Computed values

With LAK on r2SCAN geometries, we obtain for an O atom (bonded to 4 Zn; 3.93 Å from the defect) at interstitial H (charge -1; as a hydroxyl; nearest metals Zn at 2.4 Å, Zn at 2.4 Å, Zn at 2.4 Å, Zn at 2.6 Å and Zn at 2.7 Å) in a-InZnO (In:Zn = 1:5) (remark: such values missed their lab check; a learned potential made the glass; metals trap two of the electrons, and in HSE06 such forms are almost never as stable as charge +1; includes a lasting rearrangement of the glass; the sign means little, as η is near 1) a ¹⁷O quadrupolar coupling constant C_Q of 1.37 MHz. Calculations on an O atom (bonded to 2 Ga and 1 Zn at 1.85 to 2.02 Å) (the higher in coupling of 2 such) in amorphous In-Ga-Zn oxide (In:Ga:Zn = 1:3:6) (defect-free, quenched sample 5) with r2SCAN with semicore states (remark: such values missed their lab check; a learned potential made the glass) yield a ¹⁷O quadrupolar coupling constant C_Q of 5.15 MHz. Calculations on an O atom (bonded to 1 In and 2 Ga; 2.72 Å from the defect) at an O vacancy holding two H (charge +2; as one H on metal and a hydroxyl; the missing O was bonded to 2 In and 2 Ga; nearest metals Ga at 1.9 Å, Ga at 2.4 Å, In at 2.5 Å, In at 3.0 Å and In at 3.4 Å) in amorphous In-Ga-Zn oxide (In:Ga:Zn = 2:3:1) with r2SCAN (remark: such values missed their lab check; a learned potential made the glass) yield a ¹⁷O quadrupolar coupling constant C_Q of 4.80 MHz and an EFG tensor asymmetry of 0.46. With LAK on r2SCAN geometries, we obtain for an O atom (bonded to 3 Ga at 1.83 to 1.98 Å) (the lower in coupling of 2 such) in amorphous Ga-Zn oxide (Ga:Zn = 5:1) (defect-free, quenched sample 7) (remark: such values missed their lab check; a learned potential made the glass) a ¹⁷O quadrupolar coupling constant C_Q of 4.98 MHz. With HSE06 on r2SCAN geometries, we obtain for an O atom (bonded to 2 In and 2 Zn; 2.55 Å from the defect) at two interstitial H from a split H2 (charge 0; as one H on metal and a hydroxyl; the metals nearest to either H are Zn at 1.6 Å, Zn at 2.4 Å, Zn at 2.4 Å, Zn at 2.5 Å and In at 2.6 Å) in a-InZnO (In:Zn = 1:2) (remark: such values missed their lab check; a learned potential made the glass) a ¹⁷O quadrupolar coupling constant C_Q of 1.80 MHz. Calculations on an O atom (bonded to 2 In and 1 Ga at 1.85 to 2.09 Å) in a-InGaO (In:Ga = 3:1) (defect-free, quenched sample 7) with r2SCAN with semicore states (remark: such values missed their lab check; a learned potential made the glass) yield a ¹⁷O quadrupolar coupling constant C_Q of -3.77 MHz. Calculations on an O atom (bonded to 2 Ga and 1 Zn; 3.31 Å from the defect) at an O vacancy holding two H (charge 0; as two H on metals; the missing O was bonded to 2 Ga and 2 Zn; nearest metals Ga at 2.2 Å, Ga at 2.4 Å, Zn at 2.5 Å, Zn at 2.6 Å and Ga at 3.6 Å) in a-GaZnO (Ga:Zn = 2:1) with HSE06 on r2SCAN geometries (remark: such values missed their lab check; a learned potential made the glass) yield a ¹⁷O quadrupolar coupling constant C_Q of 5.04 MHz. Calculations on an O atom (bonded to 1 Ga and 2 Zn at 1.83 to 1.96 Å) in amorphous Ga-Zn oxide (Ga:Zn = 1:1) (defect-free, quenched sample 5) with LAK on r2SCAN geometries (remark: such values missed their lab check; a learned potential made the glass; the sign means little, as η is near 1) yield a ¹⁷O quadrupolar coupling constant C_Q of -4.70 MHz. Calculations on an O atom (bonded to 5 Zn; 3.91 Å from the defect) at interstitial H (charge -1; as a hydroxyl; nearest metals Zn at 2.3 Å, Zn at 2.5 Å, Zn at 2.7 Å, In at 2.7 Å and In at 2.7 Å) in amorphous In-Zn oxide (In:Zn = 1:3) with r2SCAN (remark: such values missed their lab check; a learned potential made the glass; it may ionize in a larger cell; metals trap two of the electrons, and in HSE06 such forms are almost never as stable as charge +1) yield a ¹⁷O quadrupolar coupling constant C_Q of 2.79 MHz and an EFG tensor asymmetry of 0.35. Calculations on an O atom (bonded to 1 In and 2 Zn; 3.80 Å from the defect) at interstitial H (charge +1; as a hydroxyl; nearest metals Zn at 2.4 Å, Zn at 2.4 Å, In at 2.6 Å, Ga at 2.7 Å and In at 2.9 Å) in amorphous 5:1:6 indium-gallium-zinc oxide with LAK on r2SCAN geometries (remark: such values missed their lab check; a learned potential made the glass) yield a ¹⁷O quadrupolar coupling constant C_Q of 4.43 MHz. Calculations on an O atom (neighbours Zn at 1.98 Å (which has 4 O), Zn at 2.00 Å (4 O), Zn at 2.16 Å (4 O), In at 2.20 Å (5 O); 1.61 Å from the defect) at an O vacancy (charge +2; the missing O was bonded to 1 In and 3 Zn; nearest metals Zn at 1.8 Å, Zn at 2.0 Å, In at 2.7 Å, Zn at 2.7 Å and In at 3.3 Å) in a-InZnO (In:Zn = 2:1) with LAK on r2SCAN geometries (remark: such values missed their lab check; a learned potential made the glass) yield a ¹⁷O quadrupolar coupling constant C_Q of -1.85 MHz and an EFG tensor asymmetry of 0.48. Calculations on an O atom (bonded to 2 Ga; 2.94 Å from the defect) at an O vacancy (charge 0; the missing O was bonded to 1 In and 2 Ga; nearest metals Ga at 1.3 Å, Ga at 1.4 Å, In at 2.6 Å, Ga at 3.3 Å and In at 3.7 Å) in a-InGaO (In:Ga = 1:5) with r2SCAN (remark: such values missed their lab check; a learned potential made the glass) yield a ¹⁷O quadrupolar coupling constant C_Q of -7.06 MHz and an EFG tensor asymmetry of 0.12.